Calculated properties

According to r²SCAN+rVV10, tetragonal (P42/nmc) ZrO2 with Cd on 6.25% of the cation sites and compensating vacancies on 3.12% of the O sites (stress-free, one quasi-random Zr30Cd2O62 cell) has a cell volume divided by the number of cation sites of 33.65 Å³.